Computed values

We ran r2SCAN-D4//ωB97X-D3(BJ) on the gas-phase ligand exchange Ga(CH3)3 + SiH(CH3)3 → GaH(CH3)2 + Si(CH3)4 (remark: not checked against measurements) and found that its enthalpy of activation at 298 K (singlet pathway, from separated reactants) is 101.7 kJ/mol.